Simulation summary

formula  space group  system  functional  remark  result
Cu₄In₃AlO₈  P2/m, #10  under uniaxial strain of +1% in the [001] direction  r2SCAN  -  energy relative to the unstrained structure 0.931 meV/atom; stress along the uniaxial loading direction (positive for tension) 2.537 GPa
SrSc₂TiO₆  R3, #146  -  LAK  doubtful  m_h* (harmonic average over directions) 2.463 m₀
CsCl-type LiAg  -  -  PBE  -  density of states within about 0.2 eV of the Fermi energy 0.300 states/eV per atom
hexagonal CsMgCl3  P63/mmc  -1.2% biaxial strain in the (0001) plane  PBE  -  wavenumber of the lowest-lying optical phonon at the Brillouin zone centre (negative if imaginary) 31.51 cm⁻¹; orientationally averaged electronic relative permittivity ε_r,∞ 2.665